Calculated properties

hexagonal HfTi₂(112̄1) surface (P6/mmm, hexagonal) / r²SCAN / surface energy: 2.17 J/m²
tetragonal LiB₂PN₄(101) surface (I4̄2m, tetragonal) / r²SCAN (remark: may be polar) / surface energy: 1.64 J/m²
MnSn2O5 (Cc), (10-1) surface / r²SCAN (remark: may be polar) / surface energy: 1.16 J/m²
tetragonal W₂Tc₃(101) surface (P4₂/mnm, tetragonal) / r²SCAN / surface energy: 3.24 J/m²